Calculated properties

Task: estimate the r²SCAN+rVV10 result for an isolated Ir adatom at the A-type step (square microfacet) of Pd(111) (remark: the adatom is metastable, as it's lower once it enters or rearranges the surface; functionals disagree on its spin; the slab's magnetism may be an artefact).
Answer: energy at the step's foot relative to the terrace -1.315 eV